First-principles data

r2SCAN on HSE06 geometries predicts that a Co_Si center in 4H-SiC (4H polytype, charge -2, spin 3/2, on the hexagonal site of Si, about C3v symmetry, nucleus: C with 4 Si at 1.87 to 1.90 Å, 4.77 Å from the atom with the most spin, mean of 9 alike) (remark: in a test radical the isotropic part was over 25% off the all-electron value) has an isotropic ¹³C hyperfine coupling constant of 3.26 MHz and a b(¹³C) (where A∥ = a + 2b) of 0.52 MHz.